DFT results

We ran DFT-HSE06 on an interface-adjacent H interstitial at the coherent Al0.25Ga0.75N/GaN(0001) heterointerface (2.5 Å into the Al0.25Ga0.75N from interface 1, the Ga face, (0001), of GaN against Al0.25Ga0.75N, bonded to 1 N at charge +1, bonded to 3 Ga at charge -1) (remark: one site in one model; this method missed its lab check) and found that its effective correlation energy U_eff at charge state 0 is -1.66 eV.
When substitutional Si on the Ge site at the I3 (T2) (0001) stacking fault in germanium (P63/mmc) (net charge 0 e) is calculated with PBEsol on rescaled r2SCAN geometries (VASP) (remark: not checked against measurements), the segregation energy at the site closest to the fault plane (negative = bound) is 0.009 eV and the ΔE_seg (most favorable site near the fault, negative = segregation favored) is -0.009 eV.
When the reaction NiCp(NO)(g) + 2 SiH3N(CH3)2(g) → NiSi2(s) + CpH(g) + 2 CH3NCH2(g) + 7/2 H2(g) + NO(g) is calculated with r2SCAN+rVV10//rev-vdW-DF2 (remark: this method missed its lab check, putting depositions too far uphill), the E_elec(products) − E_elec(reactants) is 2.67 eV, the reaction free energy at 200 °C with each gas at 1 bar is -0.51 eV, the reaction free energy at 300 °C with each gas at 1 bar is -1.08 eV and the reaction free energy at 400 °C with each gas at 1 bar is -1.65 eV.
We ran r2SCAN+rVV10 on SF6 adsorbed on bare α-Al2O3(0001) (coverage 0.73 per nm², intact) and found that its shortest interfacial F-Al bond, adsorbate F to substrate Al is 2.03 Å and its largest Δr(S–F) upon adsorption is 0.095 Å.
We ran LAK on r2SCAN geometries on an O atom (bonded to 1 In and 2 Ga; 3.79 Å from the defect) at an O vacancy holding two H (charge 0; as two H on metals; the missing O was bonded to 1 In and 3 Zn; nearest metals Zn at 1.9 Å, In at 2.0 Å, Zn at 2.1 Å, Zn at 2.9 Å and Zn at 3.1 Å) in a-InGaZnO4 at a low density of 4.75 g/cm³ (remark: such values missed their lab check; a learned potential made the glass) and found that its ¹⁷O C_Q is 4.56 MHz.
When Pca21-phase HfO2 with Si on 6.25% of cation sites, the Si dopants taking adjacent cation planes normal to the polar phase's c axis in succession (fully relaxed Hf30Si2O64 supercell, single-domain, x_1 along the long axis and x_3 along P, with P referenced to fluorite) is calculated with DFT-HSE06 (remark: not checked against measurements), the C44 is 84 GPa, the C55 is 40 GPa and the C66 is 101 GPa.
When the reaction MoCp2H2 → C10H11Mo* + H* (by C-H scission; MoCp2H2 = bis(cyclopentadienyl)dihydridomolybdenum) on bare Mo(110) (1.12 nm² cell, gas at 10 Pa) is calculated with transition-state theory on r2SCAN+rVV10 (remark: this method missed its lab check on sticking probabilities; assumes that the H is carried off; the adsorbed molecule has a nearly broken bond; with estimated vibrations), the log10 of the site-normalized net reaction rate in s⁻¹ at 150 °C, with competing channels neglected is 4.2, the log10 of the site-normalized net reaction rate in s⁻¹ at 250 °C, with competing channels neglected is 4.2, the log10 of the site-normalized net reaction rate in s⁻¹ at 350 °C, with competing channels neglected is 4.1 and the log10 of the site-normalized net reaction rate in s⁻¹ at 450 °C, with competing channels neglected is 4.1.
We ran HSE06 on r2SCAN geometries on a Zn atom (neighbours O at 1.91, 1.93, 1.96 and 2.00 Å; nearest metal Ga at 3.10 Å; 7.06 Å from the defect) at an O vacancy holding one H (charge 0; as H on metal; the missing O was bonded to 1 Ga and 3 Zn; nearest metals Zn at 1.7 Å, Zn at 2.0 Å, Ga at 2.2 Å, Zn at 2.3 Å and Ga at 3.3 Å) in amorphous Ga-Zn-O with Ga:Zn = 1:1 (remark: a learned potential made the glass; this form is never the stable one in HSE06) and found that its site-projected s spin magnetisation (PAW sphere) is 0.002 electrons, its p spin population ρp inside the atom's PAW sphere is 0.001 electrons and its d contribution to the atomic spin moment inside the PAW sphere is 0.001 electrons.
When the reaction Ru(EtCp)2 → Ru(EtCp)* + EtCp* (Ru(EtCp)2 = bis(ethylcyclopentadienyl)ruthenium) at a full inhibitor layer of hexanethiol (bound by HexSH → C6H13S* + ½ H2; 6.1 per nm²), less one molecule per cell, on clean Cu(111) (1.48 nm² periodic slab model) is calculated with r2SCAN+rVV10 (remark: not checked against measurements; from a constrained structure, not a true saddle; the inhibitors move aside, over an unknown barrier), the ΔETS (vs. separated reactants) is 5.53 eV, the barrier height measured from the adsorbed state is 6.20 eV and the ΔE‡ shift of the TS level by the inhibitor (inhibited − uninhibited, best site on each) is 5.66 eV.
We ran r2SCAN+rVV10 on 3.12 cat.% La + 3.12 cat.% Y co-doped tetragonal ZrO2 (P42/nmc) with compensating O vacancies on 1.56% of O sites (fully relaxed Zr30LaYO63 supercell, one special quasi-random structure) (remark: not checked against measurements) and found that its bulk modulus K (VRH) is 186 GPa and its VRH shear modulus is 70 GPa.
When the gas-phase ion-pair formation e⁻ + Ge(OH)(OtBu) → Ge(OtBu)⁺ + OH⁻ + e⁻ is calculated with B2GP-PLYP-D3(BJ)//ωB97X-D3(BJ) (remark: not checked against measurements), the 0 K thermochemical threshold energy is 8.84 eV.
When a Zn atom (bonded to 4 O at 1.89 to 2.32 Å) in amorphous In-Ga-Zn oxide (In:Ga:Zn = 1:1:4) (defect-free, quenched sample 4) is calculated with r2SCAN with semicore states (remark: such values missed their lab check; a learned potential made the glass), the ⁶⁷Zn quadrupolar coupling constant C_Q is 38.3 MHz.
When a surface Ti atom (bonded to 3 O, and to O of the adsorbate; 0.7 Å above the adsorbate-free surface's top heavy atom) beside reacted N2O (split into N2 (with no bond to the surface) and O (on Ti)) on TiN(111) slab capped by a complete O plane in place of the next N plane, with one O–H bond per three capping O atoms (adsorbate coverage of 1.08 per nm²) is calculated with r2SCAN on r2SCAN+rVV10 geometries (remark: an idealized termination; other products may be lower), the ground-state partial charge on Ti from Bader analysis is 2.13 e and the Bader charge on core-ionised Ti, counting the hole's positive charge is 1.86 e.
When Si-site P (P_{Si}) in low quartz (silicon dioxide) (charge +1, atom: Si with 4 O at 1.60 to 1.67 Å, 3.1 Å from the defect) is calculated with r2SCAN ΔSCF (remark: such values missed their lab check; the frozen core may make Si's shifts 10 to 20% too large), the binding-energy shift of the Si 2p photoemission peak from its position in the defect-free material is 1.33 eV, the initial-state term of ΔEB(Si 2p) (defective minus perfect crystal) is 1.34 eV and the screening contribution to the Si 2p binding-energy shift with respect to the pristine crystal is -0.01 eV.
We ran DFT-PBEsol on an ordered alloy with Sn substituting for 1 of 8 Si atoms in silicon (Fd-3m) (electrically neutral P-43m cell of Si7Sn, shear loading along [11-2] on (111), fully relaxed apart from the imposed shear) (remark: not checked against measurements; earlier instabilities weren't tested) and found that its τ_ideal (true shear stress, first peak) is 5.34 GPa, its engineering shear strain γ at the ideal shear strength is 26.4 % and its Δτ_ideal/τ_ideal(pure host) is -20.3 %.
We ran DFT-r2SCAN on hydrogen interstitial defect in amorphous In-Ga-Zn oxide of metal composition In:Ga:Zn = 3:1:1 (charge +1, hydroxyl configuration, O coordinated to Ga at 1.94 Å and Zn at 2.06 Å, second-nearest O to H at 2.21 Å) (remark: a learned potential made the glass; this method's wavenumbers just missed their lab check) and found that its O-H stretching vibration wavenumber without anharmonic correction is 3633 cm^-1, its O-H bond length is 0.972 Å and its QB(H) is 0.59 e.
When decomposition of adsorbed CHCHCC to adsorbed C2H2 and adsorbed C2 on Al/Ir-terminated IrAl(110) is calculated with r2SCAN+rVV10//rev-vdW-DF2 (remark: the same calculation in rev-vdW-DF2 missed its lab check), the forward barrier Ea,fwd, referenced to the adsorbed reactant is 1.40 eV.
We ran HISS on F on O's site in amorphous In-Ga-Zn oxide (In:Ga:Zn = 2:2:1) (at an O site originally bonded to Ga at 1.83 Å, Zn at 1.99 Å, In at 2.18 Å) (remark: a learned potential made the glass; not checked against measurements; one site in one model) and found that its (+1/−1) CTL below the CBM is -0.72 eV.
When MoCl5 adsorbed on a full inhibitor layer of acetylacetone (enol) (bound by Hacac + NH2* → C5H7O2* + NH3; 3.4 per nm²) on amorphous Si3N4 with 4.3 NH2 and 4.3 NH per nm² (1.16 nm² cell) is calculated with transition-state theory on optB88-vdW//r2SCAN+rVV10 (remark: not checked against measurements; one patch of a glass that a learned potential made; the slab has a lower form; with estimated vibrations), the activation energy for molecular desorption from the Arrhenius equation at 400 °C is 1.50 eV, the log10 of the molecular desorption rate constant in s⁻¹ at 250 °C is 4.6, the log10 of the molecular desorption rate constant in s⁻¹ at 400 °C is 7.9 and the log10 of the molecular desorption rate constant in s⁻¹ at 550 °C is 9.9.
When gaseous Ir(allyl)(C2H4)2 is calculated with PBE0-D3(BJ), the minimum Ir-C distance from the central atom to a ligand is 2.117 Å, the longest iridium-carbon distance from centre to ligand is 2.157 Å, the IAO atomic charge at the Ir center is 0.65 e and the net atomic charge of the central iridium atom by Bader partitioning is 0.48 e.
When the gas-phase dissociation HfCp2H → HfCp2 + H is calculated with ωB97M-V//ωB97X-D3(BJ) (remark: not checked against measurements; a ground state's spin is unsure), the bond cleavage energy at 0 K is 3.45 eV.
We ran DD-r2SCAN on interstitial H in monoclinic ZrO2 (P21/c) (net spin 1 μB at charge 0 and 0 μB at charge -1, in a metastable form at charge 0) (remark: one charge is never the lowest (negative U)) and found that its (0/−1) CTL above the VBM is 3.00 eV and its (0/−1) CTL below the CBM is 3.01 eV.
We ran RPBE on rescaled r2SCAN geometries on one fluorine atom introduced into the amorphous Ti37Al27C36 structure (no ZPVE, mean of per-cell values) (remark: not checked against measurements; a cell of the glass isn't fully settled; the glass itself settled at a site, which makes this unsure; a site's energy may be too low, if the glass itself settled; a most stable site has a host atom moved to another place, and a lower one may have been missed; a learned potential made the glass) and found that its energy of solution per solute atom at the most favorable site with respect to gas-phase F2 is -3.37 eV.
We ran PBE0-D3(BJ)//ωB97X-D3(BJ) on gaseous IrCl3(NH2) (name: amidotrichloroiridium) and found that its electronic energy difference E(quartet) − E(doublet) is 0.09 eV.
When indium-doped GaN, hexagonal BN-like polymorph with planarity enforced, 33.3% cation-site doping (wz (0001) in-plane lattice, ε∥ = -1%, 1 SQS, Ga32In16N48) is calculated with r2SCAN+rVV10, the volume per cation site is 25.06 Å³, the c/a axial ratio is 1.666 and the mean in-plane stress (tensile positive) is -18.9 GPa.
When CH3CH2C(O)CHCCHCHCH adsorbed on the Ru(0001) surface is calculated with rev-vdW-DF2 (remark: this method missed its lab check), the formation energy relative to CH4(g), H2O(g) and H2(g) is 5.89 eV.
We ran B2GP-PLYP-D3(BJ)//ωB97X-D3(BJ) on gaseous FeH(CO) (name: carbonylhydridoiron) (remark: not checked against measurements; spin-contaminated) and found that its vertical IP is 8.68 eV, its AIE is 8.00 eV, its vertical electron affinity is 0.19 eV, its adiabatic EA is 0.23 eV and its vertical electron detachment energy of the anion is 0.39 eV.
We ran DFT (LDA) on Ca and Si co-doped wurtzite GaN (8.33% and 8.33% of cation sites, respectively) ((0001) film, -2% epitaxial strain, one Ga40Ca4Si4N48 SQS supercell, single-domain state) (remark: not checked against measurements) and found that its C11 is 351 GPa, its C12 is 155 GPa, its C13 is 117 GPa, its C33 is 387 GPa and its C44 is 76 GPa.
When an O atom (bonded to 1 In, 1 Ga and 2 Zn; 2.82 Å from the defect) at an O vacancy (charge 0; the missing O was bonded to 1 In, 1 Ga and 1 Zn; nearest metals Zn at 1.5 Å, Ga at 1.7 Å, In at 2.7 Å, Zn at 3.2 Å and Zn at 3.4 Å) in amorphous InGaZnO_x (In/Ga/Zn molar ratio 5/1/6) is calculated with DFT-r2SCAN (remark: such values missed their lab check; a learned potential made the glass; it may ionize in a larger cell), the ¹⁷O C_Q is 2.48 MHz and the ηQ is 0.39.
We ran optB88-vdW//rev-vdW-DF2 on an adsorbate layer of CHC on Si-terminated RhSi(011) with the MnP structure (axes c > a > b) (periodic surface cell of 1.58 square nanometres) (remark: not checked against measurements; the surface itself rearranges) and found that its mean formation energy per adsorbate at 6.3 per nm², against CH4(g) and H2(g) is 3.69 eV and its mean formation energy per adsorbate at 10.7 per nm², against CH4(g) and H2(g) is 3.92 eV.
We ran DFT-r2SCAN on magnesium nickel silicide (Mg2Ni3Si) (R-3m) (remark: not checked against measurements) and found that its a-axis Drude plasma energy squared is 7.21 eV² and its square of the intraband plasma energy along the c axis is 28.0 eV².
When the asymmetric 46.4° grain boundary (12 -11 5)/(16 -3 -5) (Σ29) in fcc Rh is calculated with r2SCAN + Landauer transport (remark: this method missed its lab check), the specific resistance is 0.418 fΩ m², the electron reflection coefficient R (mean), (12 -11 5) side incidence is 48.1 %, the electron reflection coefficient R (mean), (16 -3 -5) side incidence is 50.2 % and the G/A (Landauer) is 1.177 ×10¹⁵ S/m².